Computed values

layered hexagonal Al0.75Sc0.25N with Zr donors on 6.25% of the cation sublattice and compensating metal-site vacancies on 2.08% of it, flat layers imposed, lattice-matched in plane to wurtzite (0001), biaxially strained by +2%, one SQS supercell (Al32Sc12Zr3N48)
functional: HSE06 on r²SCAN+rVV10 geometries
remark: not checked against measurements
ΔE_v (E_v minus that of the wurtzite film, anion-referenced): 0.65 eV
CBM relative to the wurtzite film's CBM (anion-aligned): -0.20 eV